DFT results

When PbCdSn2Te2Se2 [Pmmm] is calculated with LDA (remark: doubtful: it includes the strain energy of another functional's geometry), the excess enthalpy over a mechanical mixture of Pmmm PbCdSn2Se4 and Pmmm PbCdSn2Te4 is 41.95 meV atom⁻¹.
When the (100) surface of GaMoO4F [P4/nmm] (13.6 Å film) is calculated with LDA, the ionization potential is 8.35 eV.
When an isolated sheet of rhombohedral YInSe3 [R3m] (1 monolayer) is calculated with rVV10, the cleavage energy Ecl is 0.46 J/m^2.
We ran TM on V_W× in cubic Ti2WAl [Fm-3m] (32-atom host supercell) (remark: doubtful: the average over energy may be far from the value at the Fermi level itself, and can even change the other way) and found that its DOS near EF (about ±0.4 eV) is 0.708 states/eV per atom.
When tetragonal Pt2Pd (110) [I4/mmm] (film 9.8 angstroms in thickness) is calculated with r2SCAN+D3(BJ)-ATM, the surface formation energy is 2.21 J/m^2.
When Mo_Hf (14-fold site) in trigonal Hf6CoP2 [P31m] (substitution level 1/18) is calculated with r2SCAN, the substitution energy is 0.42 eV.
We ran HSE06 on Ca9Te2SeC9 [P-62m] and found that its median photon energy of the optical transitions is 5.946 eV.
When monoclinic PdNi (001) [C2/m] (film 17.3 angstroms in thickness) is calculated with PBEsol, the net spin moment is 0.52 μB per atom.
We ran PBEsol on Pd_Zn in chalcopyrite-type ZnSnSb2 (substitution level 1/10) (remark: doubtful) and found that its substitution energy is 0.08 eV.
We ran r2SCAN on the (001) surface of Hf4NbN4 [I4/m] (4.5 Å film) and found that its mean NN distance is 2.183 angstrom, its height difference between the highest and lowest nuclei in the film is 2.404 angstrom and its min. internuclear distance is 2.173 angstrom.
We ran r2SCAN on monoclinic Fe2Hf3Si4 [C2/m] and found that its DOS near EF (about ±0.4 eV) is 0.466 states/eV per atom.
We ran PBEsol on V_Ag× (next to 10 Ag and 2 Ga) in tetragonal Ag8Ga [I4/mmm] (27-atom host supercell) and found that its DOS near EF (about ±0.4 eV) is 0.296 states/eV per atom.
We ran HSE06 on Hf_Sc (5-fold site) in rhombohedral Sc2Zn2O5 [R3m] (substitution level 1/8) and found that its calculated width of the largest electronic gap close to EF is 3.895 eV and its calculated highest occupied to lowest unoccupied eigenvalue gap is 0.000 eV.
When Ga_Co in cubic Mn2CoGe [F-43m] (substitution level 1/8) is calculated with PBEsol (remark: doubtful), the substitution energy is 1.76 eV.
When rhombohedral ordered InP0.75As0.25 [R3m] is calculated with r2SCAN, the volume per atom is 26.4 Å³/atom.
When V_Sb× (site 1 of 2) in monoclinic Al3As2Sb [Pm] (48-atom host supercell) is calculated with HSE06, the average outward relaxation of the first-neighbor shell around the defect is -0.222 angstrom and the maximum displacement of a host atom from its unrelaxed position is 0.641 angstrom.